2H-AlN, Zr-on-Al substitution complexed with a Si-on-Al substitution, charge +1, spin 1/2, about C1 symmetry, nucleus: N with 3 Al at 1.86 to 1.88 Å and 1 Zr at 2.20 Å, 2.2 Å from the atom with the most spin by r2SCAN on HSE06 geometries (remark: in a test radical the isotropic part was over 25% off the all-electron value) -> ¹⁴N Fermi contact hyperfine constant -0.08 MHz, axial part b of the ¹⁴N hyperfine interaction (A∥ = a$_{iso}$ + 2b) 1.48 MHz